HSE06 gives YZrAs(100) in P4/nmm (10.2 Å thick) a computed bandgap energy of 0.00 eV.
HSE06 predicts that TaMo2Si6(110) in C2/m (8.5 Å thick) (remark: doubtful: it includes the strain energy of another functional's geometry) has a surface energy of 2.43 J m-2.
DD-r2SCANH gives a Te dopant on a Ti site (Te(Ti)) in layered perovskite strontium orthotitanate (site fraction 1/5) a computed HOMO-LUMO gap of 2.427 eV.
HSE06 gives C substituting for N (site 3 of 3) in Ga2NAs in Pm (1 in 6) a D(E) averaged from about 0.4 eV below to about 0.4 eV above EF of 0.076 states/eV per atom.
mBEEF predicts that a 2D sheet of gallium(III) sulfide in Cmc2_1 (1L nanosheet) has an ionization potential of 7.19 eV.
HSE06 gives molybdenum phosphide(110) in I4_1md (7.9 Å thick) a D(E) averaged from about 0.2 eV below to about 0.2 eV above EF of 0.521 states/eV per atom.
HSE06 gives Ga7P6Sb in R3m a computed maximum gap around the Fermi energy of 0.635 eV and a computed HOMO-LUMO gap of 0.635 eV.
PBEsol gives Ba3Ag2Sn2 in C2/m a computed bandgap energy of 0.00 eV.
LDA gives BaPdO3(11-20) in P6_3mc (11.3 Å thick) a CBM depth below vacuum of 3.80 eV.
mBEEF gives a neutral Zn monovacancy (V(Zn)) (site 3 of 8) in Zn8S5SeTe2 in P3m1 (relative to the pure elements, supercell of 48 atoms) (remark: doubtful: it includes the strain energy of another functional's geometry) an energy of formation of 3.17 eV.
r2SCAN+D3(BJ) gives the (110) surface of LaNbO4 in Cmc21 (7.6 Å film) a surface energy of 1.13 J m-2.
r²SCAN predicts that In2Bi2SSeTe4 in Cm has an average electron effective mass of 0.20 mₑ.
MACE-MPA-0 (machine-learned potential) predicts that a neutral S monovacancy (v(S)) (site 5 of 8) in Ta2WVS8 in P3m1 (relative to the pure elements, supercell of 36 atoms) (remark: doubtful: it includes the strain energy of another functional's geometry) has an energy of formation of 0.77 eV.
WC gives ScBiSe3(010) in P2_1/m (7.9 Å thick) (remark: doubtful: it includes the strain energy of another functional's geometry) a surface energy of 0.50 J m-2.
r²SCAN gives Mg4HgSeTe4 in I-4 (remark: doubtful) a cell volume per atom of 32.4 Å³ per atom.
PBEsol predicts that an Ag dopant on a Mg site (Ag(Mg)) in Mg4YPt2 in P4_2/mnm (site fraction 1/32) has a substitution energy of 0.20 eV.